First-principles data

vanadium aluminum carbide [P6_3/mmc], MAX phase, shear on the (10-10) plane in the [-12-10] direction, all other stress components relaxed / r²SCAN (remark: this method missed its lab check) / theoretical shear strength at the first true-stress peak: 24.6 GPa / ratio of ideal shear strength to shear modulus: 0.185
cobalt [P6_3/mmc], sheared along [1-100] on the (0001) plane with hydrostatic pressure held at 8 GPa, remaining stresses relaxed, stress and strain referenced to the hydrostatically compressed crystal / PBEsol (remark: not checked against measurements) / theoretical shear strength at the first true-stress peak: 8.86 GPa / engineering shear strain at peak shear stress: 9.6 %
germanium telluride [R3m], polar rhombohedral phase, (0001)[-12-10] shear, remaining stresses relaxed / r²SCAN (remark: this method missed its lab check; the functionals may not fail in the same way; the crystal gives way abruptly) / theoretical shear strength at the first true-stress peak: 0.79 GPa
strontium fluoride [Fm-3m], fluorite phase, (001)[110] shear deformation with the remaining strain components free to relax / PBEsol (remark: the same calculation in r2SCAN missed its lab check; in r2SCAN an instability sets in before the peak) / theoretical shear strength at the first true-stress peak: 5.86 GPa